Relaxed structures from a DFT study of a Ga vacancy near the interface of HfO2 on GaN(0001)

They can include metastable forms and reference structures, such as a clean host or a free molecule. Learned potentials proposed many of the starting structures, and made any amorphous part.

A periodic cell (Ga74H4Hf36N75O73, charge -1, net moment 2 μB), relaxed in HSE06:
262
Lattice="11.4785 0 0 -0.4415 11.47 0 0.3635 -0.1144 23.3649" pbc="T T T"
N 6.722 0.409 0.095
N 8.95 2.586 0.088
N 5.784 3.35 0.089
N 2.571 3.96 0.113
N 4.897 6.366 0.117
N 1.837 7.013 0.138
N 10.247 7.863 0.107
N 0.991 10.241 0.122
N 0.566 1.57 0.198
N 10.979 4.71 0.16
N 6.995 8.622 0.216
N 4.165 9.333 0.222
N 8.01 5.623 0.277
N 9.329 10.912 0.338
N 3.666 0.962 0.367
Ga 4.377 4.55 0.713
Ga 0.556 8.416 0.702
Ga 8.814 9.065 0.727
Ga 8.485 0.83 0.792
Ga 10.733 2.896 0.822
Ga 7.55 3.772 0.78
Ga 1.266 5.249 0.795
Ga 9.836 6.097 0.828
Ga 5.838 10.065 0.845
Ga 2.794 10.58 0.766
Ga 5.39 1.605 0.878
Ga 2.245 2.187 0.893
Ga 6.629 6.846 0.943
Ga 3.558 7.591 0.883
Ga -0.338 11.367 0.997
N 4.448 4.558 2.715
N 0.516 8.377 2.705
N 8.886 9.122 2.727
N 8.472 0.749 2.758
N 5.38 1.524 2.808
N 2.27 2.242 2.829
N 10.681 2.989 2.792
N 7.58 3.8 2.753
N 1.361 5.303 2.757
N 9.782 6.088 2.78
N 6.669 6.84 2.848
N 3.581 7.604 2.812
N 5.828 9.963 2.799
N 2.732 10.652 2.76
N -0.373 11.4 2.891
Ga 6.715 0.259 3.429
Ga 3.609 0.964 3.407
Ga 8.906 2.522 3.413
Ga 5.801 3.319 3.389
Ga 2.697 4.044 3.396
Ga 11.09 4.788 3.411
Ga 8.026 5.572 3.425
Ga 4.89 6.318 3.422
Ga 1.8 7.09 3.395
Ga 10.229 7.881 3.383
Ga 7.135 8.651 3.405
Ga 4.059 9.402 3.4
Ga 0.984 10.123 3.425
Ga 9.311 10.898 3.416
Ga 0.507 1.734 3.465
N 5.814 3.291 5.342
N 6.709 0.226 5.37
N 3.606 0.977 5.356
N 0.502 1.747 5.404
N 8.906 2.514 5.375
N 2.707 4.048 5.352
N 11.099 4.804 5.372
N 8.024 5.576 5.374
N 4.916 6.336 5.369
N 1.818 7.097 5.354
N 10.224 7.872 5.351
N 7.141 8.636 5.358
N 4.051 9.389 5.359
N 0.957 10.144 5.374
N 9.33 10.913 5.369
Ga 8.469 0.726 6.015
Ga 5.376 1.496 5.969
Ga 2.28 2.256 5.984
Ga 10.667 3.032 6.036
Ga 7.58 3.792 5.995
Ga 4.477 4.547 5.973
Ga 1.384 5.321 6.014
Ga 9.791 6.092 6.013
Ga 6.692 6.856 5.987
Ga 3.581 7.61 5.992
Ga 0.503 8.366 6.023
Ga 8.901 9.134 6.022
Ga 5.817 9.905 5.989
Ga 2.723 10.662 5.989
Ga 11.101 11.421 5.998
N 11.542 -0.029 7.948
N 5.385 1.475 7.908
N 2.284 2.255 7.928
N 7.586 3.788 7.946
N 4.489 4.538 7.907
N 6.695 6.863 7.938
N 5.813 9.895 7.934
N 2.716 10.663 7.931
N 8.472 0.714 7.966
N 10.675 3.039 8.005
N 1.393 5.322 7.966
N 9.789 6.093 7.973
N 3.585 7.605 7.955
N 0.497 8.374 7.966
N 8.9 9.143 7.976
Ga 3.619 0.982 8.54
Ga 5.808 3.256 8.533
Ga 2.728 4.04 8.546
Ga 4.915 6.333 8.523
Ga 4.042 9.38 8.549
Ga 6.695 0.199 8.579
Ga 0.534 1.738 8.594
Ga 8.898 2.498 8.582
Ga 8.014 5.587 8.579
Ga 7.134 8.645 8.621
Ga 0.943 10.164 8.569
Ga 9.36 10.916 8.636
Ga 11.114 4.843 8.652
Ga 1.826 7.112 8.681
Ga 10.215 7.873 8.654
N 5.107 6.132 10.43
N 6.712 0.188 10.522
N 3.633 1.003 10.466
N 5.823 3.21 10.459
N 2.758 4.027 10.485
N 8 5.575 10.526
N 4.098 9.637 10.467
N 0.925 10.188 10.504
N 0.56 1.75 10.563
N 8.893 2.478 10.55
N 1.727 7.099 10.571
N 10.178 7.886 10.605
N 7.126 8.667 10.575
N 9.38 10.932 10.597
N 11.109 4.835 10.652
Ga 7.549 3.779 11.048
Ga 2.353 2.265 11.129
Ga 10.678 3.023 11.068
Ga 4.511 4.45 11.138
Ga 1.498 5.333 11.13
Ga 0.504 8.411 11.129
Ga 2.66 10.719 11.111
Ga 8.451 0.669 11.158
Ga 5.395 1.454 11.167
Ga 6.719 6.902 11.17
Ga 11.577 -0.032 11.26
Ga 9.731 6.116 11.29
Ga 8.896 9.155 11.336
Ga 5.826 9.925 11.289
O 10.596 2.784 12.915
O 7.503 3.699 12.918
H 8.813 9.269 12.889
O 2.499 11.046 12.885
O 5.369 1.261 12.971
O 2.491 2.397 13.02
O 4.785 4.215 12.958
O 2.066 5.283 12.964
O 6.352 6.908 12.974
O 0.559 8.64 13.017
O 0.341 0.088 13.125
O 8.311 0.626 13.073
O 9.237 6.253 13.055
O 5.681 9.947 13.123
O 3.259 8.124 13.453
Hf 8.811 2.488 13.884
Hf 1.601 7.102 13.856
Hf 0.694 1.93 13.989
Hf 6.416 5.124 14.081
Hf 3.911 0.839 14.187
Hf 5.063 8.06 14.192
Hf 3.317 4.369 14.345
Hf 1.253 10.173 14.337
O 4.674 6.044 14.607
Hf 6.866 11.102 14.591
O 11.428 6.007 14.712
O 9.003 4.112 15.029
Hf 9.438 6.207 14.991
O 6.759 9.055 15.021
O 1.882 0.828 15.159
O 1.475 3.426 15.208
O 3.086 10.497 15.212
O 10.455 1.843 15.357
O 7.743 1.741 15.492
O 3.976 2.542 15.462
O 2.393 5.934 15.45
O 7.423 6.3 15.547
O 1.39 8.283 15.532
O 5.583 0.403 15.557
O 6.016 4.11 15.775
O 11.322 10.197 15.783
O 8.525 10.761 15.864
O 9.666 7.967 16.219
O 4.287 8.413 16.192
Hf 0.679 4.981 16.323
Hf 10.708 0.196 16.672
Hf 6.015 2.247 16.692
Hf 7.823 8.906 16.663
Hf 9.366 3.157 16.876
O 9.928 5.277 16.866
Hf 4.206 10.419 16.884
Hf 2.52 2.231 17.035
Hf 2.966 7.163 17.005
Hf -0.021 8.601 17.139
O 6.233 10.185 17.2
O 4.652 5.885 17.316
O 2.42 4.352 17.366
Hf 6.686 5.482 17.405
O 0.834 1.235 17.544
O 7.538 3.465 17.568
O 11.353 3.637 17.615
O 0.654 6.594 17.562
O 3.538 0.539 17.729
O 6.936 7.513 17.89
O 2.023 8.899 17.897
O 9.799 1.462 18.032
O 4.425 2.845 18.103
O 10.62 10.212 18.181
O 6.103 0.938 18.355
O 8.196 9.599 18.689
Hf 3.826 4.753 18.783
O 8.391 5.786 18.848
Hf 10.367 5.628 18.855
O 4.399 9.891 18.888
O 3.056 6.73 19.078
Hf 11.522 2.277 19.187
O 5.866 4.861 19.238
O 10.322 7.653 19.159
Hf 6.376 10.587 19.201
O 2.126 2.738 19.332
Hf 4.344 1.174 19.608
O 10.082 3.736 19.662
Hf 7.94 7.607 19.699
Hf 2.839 8.938 19.729
Hf 9.644 10.492 19.954
O 11.402 0.574 20.301
O 8.361 0.193 20.448
O 6.436 8.918 20.436
O 2.314 10.701 20.396
O 5.559 2.529 20.693
O 5.719 0.093 20.762
O 1.35 5.115 20.77
O 1.327 7.892 20.85
O 3.902 4.718 20.946
O 9.021 8.775 21.033
Hf 6.163 4.433 21.133
O 10.07 5.901 21.098
O 3.993 7.928 21.139
O 6.899 6.471 21.18
O 2.958 1.482 21.335
O 11.683 2.842 21.302
O 7.937 3.434 21.289
Hf 10.815 7.844 21.306
O 11.15 9.881 21.256
Hf 2.146 3.345 21.419
Hf 2.623 6.444 21.416
Hf 7.096 1.368 21.517
Hf 1.425 -0.039 21.624
Hf 10.007 3.932 21.682
Hf 5.785 8.018 22.053
H 3.979 0.953 22.715
H 8.273 5.744 22.652
H 9.8 10.789 22.694

A periodic cell (Ga74H4Hf36N75O73, charge -2, net moment 1 μB), relaxed in HSE06:
262
Lattice="11.4785 0 0 -0.4415 11.47 0 0.3635 -0.1144 23.3649" pbc="T T T"
N 6.719 0.403 0.098
N 8.949 2.579 0.089
N 5.784 3.34 0.089
N 2.57 3.953 0.11
N 4.895 6.36 0.116
N 1.833 7.006 0.137
N 10.243 7.857 0.112
N 0.987 10.234 0.127
N 0.562 1.563 0.204
N 10.977 4.703 0.163
N 6.991 8.617 0.217
N 4.162 9.327 0.221
N 8.008 5.617 0.279
N 9.326 10.906 0.342
N 3.663 0.955 0.37
Ga 4.376 4.542 0.713
Ga 0.552 8.409 0.707
Ga 8.81 9.06 0.734
Ga 8.481 0.825 0.797
Ga 10.731 2.89 0.828
Ga 7.548 3.766 0.783
Ga 1.265 5.24 0.797
Ga 9.834 6.09 0.832
Ga 5.834 10.059 0.849
Ga 2.791 10.574 0.771
Ga 5.387 1.598 0.884
Ga 2.243 2.181 0.896
Ga 6.627 6.84 0.944
Ga 3.555 7.584 0.883
Ga -0.341 11.361 1.002
N 4.445 4.552 2.712
N 0.513 8.372 2.707
N 8.882 9.117 2.729
N 8.469 0.745 2.761
N 5.377 1.519 2.811
N 2.267 2.237 2.83
N 10.677 2.984 2.795
N 7.577 3.795 2.754
N 1.358 5.298 2.757
N 9.779 6.083 2.782
N 6.666 6.835 2.846
N 3.578 7.599 2.809
N 5.824 9.958 2.8
N 2.728 10.647 2.763
N -0.377 11.395 2.895
Ga 6.711 0.254 3.436
Ga 3.606 0.959 3.414
Ga 8.903 2.518 3.421
Ga 5.798 3.315 3.396
Ga 2.696 4.04 3.403
Ga 11.088 4.784 3.419
Ga 8.022 5.568 3.432
Ga 4.887 6.313 3.426
Ga 1.798 7.084 3.401
Ga 10.226 7.875 3.39
Ga 7.13 8.645 3.412
Ga 4.055 9.395 3.408
Ga 0.981 10.117 3.432
Ga 9.308 10.893 3.424
Ga 0.505 1.729 3.472
N 5.81 3.289 5.343
N 6.705 0.223 5.373
N 3.603 0.973 5.359
N 0.5 1.744 5.407
N 8.902 2.511 5.379
N 2.704 4.045 5.353
N 11.096 4.801 5.375
N 8.019 5.572 5.374
N 4.912 6.332 5.362
N 1.814 7.093 5.354
N 10.22 7.868 5.353
N 7.136 8.631 5.358
N 4.047 9.384 5.36
N 0.954 10.14 5.378
N 9.326 10.909 5.372
Ga 8.465 0.723 6.024
Ga 5.372 1.495 5.979
Ga 2.279 2.255 5.994
Ga 10.664 3.029 6.045
Ga 7.574 3.79 6.007
Ga 4.475 4.551 5.991
Ga 1.383 5.318 6.024
Ga 9.785 6.088 6.023
Ga 6.681 6.851 6.005
Ga 3.581 7.6 6.011
Ga 0.501 8.36 6.032
Ga 8.895 9.129 6.029
Ga 5.812 9.899 5.997
Ga 2.721 10.656 5.999
Ga 11.098 11.418 6.007
N 5.382 1.474 7.912
N 2.281 2.25 7.933
N 4.486 4.536 7.909
N 6.692 6.862 7.937
N 5.808 9.892 7.936
N 2.713 10.66 7.937
N 11.538 -0.03 7.954
N 8.468 0.712 7.97
N 10.673 3.036 8.009
N 7.582 3.786 7.951
N 1.391 5.32 7.97
N 9.786 6.089 7.975
N 3.582 7.597 7.952
N 0.492 8.373 7.969
N 8.897 9.143 7.977
Ga 3.618 0.979 8.55
Ga 6.688 0.195 8.585
Ga 0.534 1.737 8.603
Ga 8.892 2.498 8.59
Ga 5.798 3.261 8.552
Ga 2.733 4.042 8.555
Ga 8.004 5.59 8.597
Ga 4.916 6.325 8.631
Ga 7.127 8.634 8.627
Ga 4.039 9.361 8.556
Ga 0.94 10.159 8.575
Ga 9.355 10.911 8.642
Ga 11.113 4.845 8.661
Ga 1.833 7.114 8.699
Ga 10.21 7.87 8.66
N 6.708 0.18 10.526
N 3.632 0.996 10.475
N 5.819 3.197 10.472
N 2.765 4.027 10.488
N 8.02 5.572 10.535
N 5.006 6.228 10.48
N 4.09 9.639 10.467
N 0.916 10.186 10.51
N 0.564 1.748 10.572
N 8.891 2.474 10.557
N 1.673 7.102 10.577
N 10.156 7.89 10.607
N 7.118 8.651 10.574
N 9.375 10.926 10.601
N 11.112 4.827 10.653
Ga 7.539 3.788 11.039
Ga 2.366 2.277 11.128
Ga 10.677 3.023 11.067
Ga 4.542 4.549 11.099
Ga 1.507 5.335 11.119
Ga 6.625 6.86 11.122
Ga 0.473 8.411 11.133
Ga 2.654 10.713 11.111
Ga 8.446 0.666 11.15
Ga 5.397 1.459 11.173
Ga 11.57 -0.033 11.261
Ga 9.725 6.112 11.284
Ga 8.865 9.14 11.337
Ga 5.822 9.906 11.27
O 10.601 2.778 12.918
O 7.509 3.703 12.921
H 8.8 9.28 12.891
O 2.5 11.041 12.89
O 5.385 1.24 12.982
O 2.5 2.393 13.03
O 4.788 4.206 12.954
O 2.055 5.276 12.968
O 6.388 6.913 12.989
O 0.549 8.638 13.03
O 0.344 0.082 13.13
O 8.317 0.623 13.071
O 9.277 6.251 13.063
O 5.684 9.94 13.114
O 3.244 8.144 13.482
Hf 1.599 7.096 13.848
Hf 8.81 2.489 13.871
Hf 0.697 1.923 13.987
Hf 6.396 5.131 14.053
Hf 3.913 0.836 14.185
Hf 5.074 8.059 14.163
Hf 3.316 4.363 14.319
Hf 1.259 10.163 14.335
O 4.662 6.048 14.595
Hf 6.861 11.099 14.569
O 11.433 6.012 14.734
O 9.04 4.1 15.028
Hf 9.438 6.197 14.989
O 6.75 9.057 15.024
O 1.883 0.825 15.166
O 1.476 3.415 15.218
O 3.087 10.5 15.22
O 10.46 1.828 15.359
O 7.744 1.746 15.485
O 3.984 2.535 15.465
O 2.393 5.925 15.454
O 7.428 6.288 15.548
O 1.394 8.271 15.541
O 5.589 0.397 15.559
O 6.022 4.113 15.772
O 11.325 10.189 15.782
O 8.521 10.76 15.862
O 9.663 7.965 16.225
O 4.297 8.417 16.19
Hf 0.683 4.977 16.329
Hf 10.709 0.188 16.667
Hf 6.017 2.252 16.677
Hf 7.821 8.908 16.659
Hf 9.37 3.148 16.869
O 9.918 5.267 16.88
Hf 4.212 10.42 16.884
Hf 2.518 2.227 17.026
Hf 2.976 7.171 16.985
Hf -0.022 8.593 17.134
O 6.233 10.18 17.212
O 4.658 5.884 17.308
O 2.414 4.345 17.381
Hf 6.695 5.476 17.393
O 0.836 1.224 17.546
O 7.543 3.461 17.567
O 11.354 3.623 17.612
O 0.634 6.585 17.579
O 3.538 0.539 17.729
O 6.941 7.51 17.888
O 2.02 8.894 17.896
O 9.803 1.45 18.035
O 4.429 2.849 18.101
O 10.621 10.202 18.183
O 6.1 0.938 18.353
O 8.194 9.599 18.694
Hf 3.83 4.763 18.776
Hf 10.365 5.623 18.857
O 8.387 5.779 18.86
O 4.395 9.89 18.891
O 3.06 6.733 19.067
Hf 11.525 2.266 19.184
O 5.87 4.863 19.235
O 10.298 7.647 19.174
Hf 6.373 10.588 19.207
O 2.136 2.713 19.335
Hf 4.346 1.19 19.595
O 10.089 3.729 19.666
Hf 7.941 7.606 19.694
Hf 2.837 8.928 19.723
Hf 9.641 10.487 19.954
O 11.399 0.568 20.305
O 6.43 8.917 20.437
O 2.298 10.679 20.403
O 8.359 0.194 20.453
O 5.559 2.535 20.69
O 5.715 0.1 20.761
O 1.357 5.102 20.757
O 1.318 7.879 20.847
O 3.905 4.719 20.944
O 9.013 8.776 21.041
Hf 6.165 4.438 21.127
O 10.076 5.891 21.111
O 3.99 7.918 21.14
O 6.9 6.472 21.181
O 2.96 1.468 21.34
O 11.691 2.835 21.305
O 7.938 3.433 21.29
Hf 10.806 7.84 21.311
O 11.144 9.876 21.262
Hf 2.154 3.334 21.413
Hf 2.616 6.438 21.416
Hf 7.091 1.37 21.522
Hf 1.422 -0.047 21.628
Hf 10.011 3.923 21.685
Hf 5.783 8.014 22.053
H 3.976 0.945 22.718
H 8.275 5.735 22.653
H 9.796 10.781 22.698

A periodic cell (Ga74H4Hf36N75O73, charge -3), relaxed in HSE06:
262
Lattice="11.4785 0 0 -0.4415 11.47 0 0.3635 -0.1144 23.3649" pbc="T T T"
N 6.718 0.399 0.097
N 8.949 2.575 0.089
N 5.785 3.33 0.088
N 2.571 3.948 0.107
N 4.895 6.355 0.113
N 1.83 7.001 0.136
N 10.239 7.854 0.113
N 0.985 10.23 0.126
N 0.561 1.559 0.207
N 10.978 4.699 0.165
N 6.989 8.614 0.217
N 4.16 9.324 0.217
N 8.007 5.613 0.28
N 9.324 10.903 0.342
N 3.663 0.95 0.369
Ga 4.378 4.536 0.712
Ga 0.549 8.405 0.709
Ga 8.807 9.057 0.738
Ga 8.48 0.821 0.798
Ga 10.731 2.886 0.832
Ga 7.547 3.761 0.785
Ga 1.267 5.235 0.799
Ga 9.833 6.086 0.835
Ga 5.832 10.056 0.85
Ga 2.788 10.57 0.772
Ga 5.386 1.591 0.888
Ga 2.243 2.176 0.896
Ga 6.625 6.837 0.944
Ga 3.554 7.579 0.882
Ga -0.342 11.357 1.005
N 4.447 4.548 2.71
N 0.514 8.368 2.706
N 8.883 9.114 2.73
N 8.47 0.741 2.761
N 5.377 1.515 2.811
N 2.268 2.233 2.829
N 10.678 2.98 2.797
N 7.578 3.791 2.754
N 1.36 5.294 2.757
N 9.78 6.079 2.783
N 6.666 6.831 2.844
N 3.578 7.595 2.805
N 5.825 9.955 2.797
N 2.728 10.643 2.759
N -0.376 11.391 2.896
Ga 6.712 0.249 3.442
Ga 3.607 0.954 3.419
Ga 8.903 2.514 3.426
Ga 5.799 3.311 3.401
Ga 2.698 4.035 3.408
Ga 11.09 4.781 3.424
Ga 8.022 5.565 3.436
Ga 4.887 6.31 3.431
Ga 1.8 7.081 3.407
Ga 10.227 7.872 3.395
Ga 7.13 8.642 3.417
Ga 4.055 9.392 3.412
Ga 0.983 10.113 3.437
Ga 9.309 10.89 3.429
Ga 0.507 1.726 3.477
N 5.812 3.285 5.344
N 6.707 0.22 5.372
N 3.605 0.968 5.358
N 0.503 1.741 5.408
N 8.905 2.509 5.38
N 2.707 4.041 5.353
N 11.099 4.799 5.377
N 8.022 5.569 5.375
N 4.913 6.33 5.362
N 1.818 7.091 5.354
N 10.224 7.866 5.354
N 7.139 8.629 5.356
N 4.049 9.381 5.353
N 0.958 10.137 5.376
N 9.329 10.908 5.372
Ga 8.466 0.719 6.031
Ga 5.374 1.49 5.988
Ga 2.284 2.249 6.003
Ga 7.575 3.788 6.013
Ga 4.478 4.549 5.997
Ga 1.388 5.318 6.032
Ga 9.787 6.087 6.029
Ga 6.682 6.85 6.01
Ga 3.585 7.605 6.029
Ga 0.506 8.358 6.041
Ga 8.896 9.127 6.034
Ga 5.81 9.894 6.011
Ga 2.728 10.649 6.016
Ga 11.104 11.413 6.015
Ga 10.667 3.026 6.052
N 5.386 1.469 7.915
N 2.287 2.247 7.936
N 4.488 4.531 7.909
N 6.695 6.86 7.936
N 5.816 9.889 7.931
N 2.716 10.659 7.935
N 11.544 -0.032 7.956
N 8.474 0.712 7.971
N 10.677 3.035 8.011
N 7.585 3.785 7.954
N 1.395 5.32 7.972
N 9.788 6.09 7.977
N 3.588 7.602 7.953
N 0.498 8.373 7.973
N 8.904 9.142 7.975
Ga 6.689 0.183 8.597
Ga 3.624 0.964 8.571
Ga 0.541 1.735 8.607
Ga 8.895 2.497 8.595
Ga 5.8 3.255 8.559
Ga 2.736 4.038 8.559
Ga 8.003 5.593 8.602
Ga 4.911 6.33 8.635
Ga 7.128 8.638 8.629
Ga 0.956 10.16 8.587
Ga 9.362 10.91 8.645
Ga 11.118 4.847 8.663
Ga 1.853 7.121 8.712
Ga 10.217 7.873 8.665
Ga 4.048 9.37 8.665
N 6.739 0.189 10.527
N 3.631 1.013 10.489
N 5.828 3.182 10.477
N 2.761 4.027 10.491
N 8.024 5.577 10.537
N 5.027 6.186 10.473
N 4.071 9.535 10.508
N 0.937 10.191 10.517
N 0.567 1.751 10.577
N 8.899 2.482 10.562
N 1.645 7.083 10.582
N 10.157 7.9 10.61
N 7.121 8.659 10.569
N 9.391 10.93 10.602
N 11.107 4.824 10.653
Ga 7.541 3.794 11.037
Ga 8.457 0.665 11.142
Ga 2.374 2.272 11.128
Ga 10.681 3.022 11.065
Ga 4.546 4.526 11.091
Ga 1.499 5.325 11.116
Ga 6.616 6.876 11.108
Ga 0.483 8.422 11.128
Ga 2.741 10.656 11.09
Ga 5.406 1.434 11.165
Ga 5.737 9.896 11.21
Ga 11.595 -0.039 11.256
Ga 9.728 6.122 11.277
Ga 8.854 9.148 11.333
O 10.611 2.786 12.92
O 7.51 3.723 12.926
H 8.797 9.292 12.89
O 2.498 11.062 12.88
O 5.42 1.232 12.991
O 2.509 2.405 13.041
O 4.782 4.199 12.957
O 2.043 5.274 12.973
O 6.382 6.928 12.983
O 0.537 8.638 13.036
O 0.352 0.081 13.136
O 8.339 0.632 13.069
O 9.287 6.262 13.062
O 5.697 9.951 13.105
O 3.209 8.178 13.53
Hf 1.586 7.095 13.843
Hf 8.812 2.5 13.856
Hf 0.7 1.919 13.983
Hf 6.373 5.149 14.038
Hf 5.066 8.087 14.132
Hf 3.919 0.841 14.164
Hf 3.303 4.362 14.311
Hf 1.279 10.163 14.312
Hf 6.841 11.092 14.513
O 4.643 6.067 14.578
O 11.429 6.021 14.749
O 9.084 4.103 15.017
Hf 9.432 6.2 14.983
O 6.737 9.06 15.027
O 1.892 0.838 15.174
O 1.471 3.417 15.223
O 3.099 10.515 15.218
O 10.466 1.819 15.352
O 7.758 1.786 15.491
O 3.991 2.536 15.464
O 2.385 5.92 15.461
O 7.425 6.282 15.537
O 5.607 0.403 15.555
O 1.394 8.264 15.552
O 6.017 4.125 15.766
O -0.141 10.194 15.772
O 8.514 10.766 15.851
O 9.657 7.973 16.221
O 4.301 8.435 16.191
Hf 0.675 4.978 16.336
Hf 10.703 0.185 16.651
Hf 6.018 2.263 16.658
Hf 7.819 8.931 16.652
Hf 9.356 3.141 16.854
O 9.886 5.269 16.892
Hf 4.221 10.438 16.88
Hf 2.514 2.222 17.006
Hf 2.98 7.192 16.962
Hf -0.025 8.596 17.118
O 6.232 10.179 17.227
O 4.654 5.889 17.297
O 2.4 4.336 17.389
Hf 6.695 5.482 17.383
O 0.832 1.226 17.543
O 7.535 3.47 17.567
O 11.336 3.623 17.607
O 0.6 6.581 17.593
O 3.533 0.542 17.728
O 6.951 7.513 17.878
O 2.005 8.892 17.897
O 9.8 1.446 18.029
O 4.428 2.859 18.095
O 10.614 10.197 18.176
O 6.09 0.941 18.345
O 8.188 9.608 18.698
Hf 3.823 4.775 18.765
Hf 10.348 5.62 18.856
O 8.37 5.774 18.881
O 4.386 9.894 18.891
O 3.055 6.741 19.052
Hf 11.522 2.263 19.175
O 5.862 4.876 19.229
O 10.259 7.642 19.19
Hf 6.365 10.595 19.213
O 2.14 2.698 19.339
Hf 4.344 1.214 19.579
O 10.091 3.726 19.672
Hf 7.94 7.613 19.687
Hf 2.833 8.923 19.716
Hf 9.636 10.491 19.95
O 11.394 0.569 20.301
O 6.421 8.921 20.437
O 2.28 10.66 20.411
O 8.353 0.203 20.457
O 5.559 2.548 20.683
O 1.359 5.093 20.75
O 5.707 0.116 20.759
O 1.305 7.87 20.843
O 3.904 4.725 20.938
O 9.002 8.786 21.049
Hf 6.163 4.451 21.115
O 10.078 5.885 21.125
O 3.985 7.91 21.138
O 6.898 6.478 21.182
O 2.96 1.459 21.341
O 11.695 2.83 21.306
O 7.935 3.44 21.291
Hf 10.792 7.841 21.311
O 11.136 9.877 21.262
Hf 2.156 3.328 21.407
Hf 2.607 6.436 21.416
Hf 7.084 1.381 21.525
Hf 1.416 -0.048 21.628
Hf 10.013 3.919 21.688
Hf 5.779 8.014 22.052
H 3.976 0.939 22.716
H 8.277 5.73 22.654
H 9.794 10.775 22.698
